Computed values

Within HSE03, the gadolinium palladium silicide GdPd2Si2 (I4/mmm, no. 139) is found to have a volume of 17.2 Å³ per atom. Within MACE-MPA-0 (machine-learned potential), CuCo3 (P-6m2) is found to have a formation energy of 0.06 eV per atom. C12H4Br4O2 (P21/c, no. 14) was studied in PET-OMAD-S+D3(BJ) (machine-learned potential), where its lowest optical phonon at the zone centre (negative if imaginary) equals 33.93 cm⁻¹. Within TM, Cs3SF (Pm-3m, no. 221) is found to have a volume of 34.9 Å³ per atom. intermetallic TaTi5Fe4Cu2 (I4/mmm, no. 139) was studied in MACE-MPA-0 (machine-learned potential), where its bulk modulus equals 152 GPa. Within r2SCAN, the rubidium potassium sulfide RbKS5 (Cm, no. 8) (using the RbKSe5 cell parameters) is found to have a theoretical smallest direct gap of 1.610 eV. Within WC, FeAu (P4/mmm) (remark: doubtful) is found to have a mean Fermi velocity of 3.730 10⁵ m/s. Within r2SCAN, YGa (Cmcm) is found to have a transverse speed of sound in a polycrystal of 2.985 km/s and an elastic Debye temperature of 341.4 K. InGa2TiP4 (P-42m) was studied in PET-OMat-S (machine-learned potential), where its volume equals 22.7 Å³ per atom. Within PBEsol, InAl4P4As (R3m, no. 160) is found to have a formation energy of -0.46 eV per atom. Within AM05, Co4SiGe (Pmn21, no. 31) (remark: doubtful: it includes the strain energy of another functional's geometry) is found to have a formation energy of -0.39 eV per atom. Lu2C3N6 (C2/m) was studied in PBEsol, where its formation energy equals -0.80 eV per atom. intermetallic TaW3Ni2 (Cmmm, no. 65) was studied in optPBE-vdW, where its volume equals 14.8 Å³ per atom. Within BEEF-vdW, Al2GeO2 (I4/mmm) is found to have a volume of 13.9 Å³ per atom. the bismuth niobium oxide BiNbO4 (I41/a, no. 88) (using the BiVO4 cell parameters) was studied in HSE06+BSE, where its binding energy of the lowest direct exciton equals 0.381 eV, its energy of the lowest bright exciton equals 3.769 eV and its refractive index at 589 nm with excitons equals 2.541. Within rSCAN, intermetallic VAg8 (I4/mmm, no. 139) (using the VPt8 cell parameters) is found to have a density of states within about 0.2 eV of the Fermi level of 0.507 states/eV per atom, a spin polarisation near the Fermi level of 37.82 % and a largest spin moment on one atom of 2.673 μB. Within PET-OMat-S (machine-learned potential), Ni2SiO4 (Fd-3m, no. 227) (-1.5% axial strain in the [111] direction) is found to have an energy relative to the unstrained cell of 1.797 meV/atom and a uniaxial stress, positive in tension of -3.956 GPa. MgAlInHfO6 (R3, no. 146) was studied in r²SCAN+rVV10, where its theoretical smallest direct gap equals 4.409 eV. Within PBEsol, the zirconium platinum nickel silicide Zr2PtNi3Si4 (P-4m2, no. 115) is found to have a lowest optical phonon at the zone centre (negative if imaginary) of 92.48 cm⁻¹. the magnesium titanium chloride MgTiCl6 (P3, no. 143) was studied in HISS, where its hole mass (harmonic mean over directions) equals 1.972 m_e. the indium cadmium titanium chloride InCdTiCl6 (P312, no. 149) was studied in WC, where its largest spin moment on one atom equals 0.792 μB. Pd3S (Cmcm) (+3% uniaxial strain along [100], other dimensions held) was studied in v2-sregTM, where its theoretical band gap equals 0.00 eV. Within r2SCAN, SiSn (P63mc, no. 186) (+2% (0001) biaxial strain) (remark: without LO-TO splitting) is found to have a highest zone-center phonon frequency of 341 cm⁻¹. Pb2H6Zn (P21/c, no. 14) was studied in r2SCAN (remark: doubtful: it includes the strain energy of another functional's geometry), where its formation energy equals 0.32 eV per atom.